DFT results

When TS3 for Si–N cleavage in Si(NHSiH3)(NH2)2-NH2 (Si3N4 cluster model) by H3PO4 in water (3 further explicit waters, etchant at 1 mol/L, associative path; at this point: H transfer) is calculated with ωB97M-V/SMD//B3LYP-D4, the Wiberg bond index of the Si–N bond to the leaving group is 0.64 and the IAO atomic charge on the departing N atom is -0.90 e.